DFT results

| Compound | Space group | Case | Functional | Remark | Result |
|---|---|---|---|---|---|
| kyanite (Al₂SiO₅) | - | gold-for-aluminum substitution (site 4 of 4), 1 out of 8 | DD-r2SCANH | - | calculated ε(lowest unoccupied) − ε(highest occupied) 4.075 eV; total spin moment per cell 2 Bohr magnetons; largest atomic spin magnetic moment 1.088 Bohr magnetons |
| Al₂BPAs₂ | P3m1, trigonal | (112̄0)-oriented surface, t_film = 5.6 Å | DFT (LDA) | - | electron affinity χ 4.62 eV |
| CaGe₂As₂ | R3̄m, rhombohedral | - | PET-MAD-S 1.6 (machine-learned potential) | doubtful: it includes the strain energy of another functional's geometry | formation energy -0.46 eV/atom |
| Ga₇As₃Sb₄ | Cm, monoclinic | - | HISS | - | calculated largest energy gap near the Fermi level 0.247 eV; calculated ε(lowest unoccupied) − ε(highest occupied) 0.247 eV |
| MnAl₂Ge | Cmcm, orthorhombic | (001)-oriented surface, t_film = 11.8 Å | HSE12 | - | density of states within about 0.2 eV of the Fermi energy 0.303 states/eV per atom; spin polarization around the Fermi energy -15.98 %; largest atomic spin magnetic moment 3.332 Bohr magnetons |
| SrMg₂WN₄ | Pmn2₁, orthorhombic | neutral nitrogen vacancy (3-fold site), 32 atoms per supercell, pure elements as reference | PET-OMat-S (machine-learned potential) | doubtful: a label or description may not fit the structure that was computed | formation energy 3.06 eV |
| Pd3Au3Ag | P63/m | neutral Ag-on-Pd antisite, 28-atom cell | DFT-r2SCAN | - | average outward displacement of the defect's nearest neighbors 0.013 Å; max. displacement of host atoms 0.024 Å |
| TlO3Cl | R3m | (11-20) surface, 11.9 Å film | DFT (LDA) | - | electron affinity χ 3.00 eV |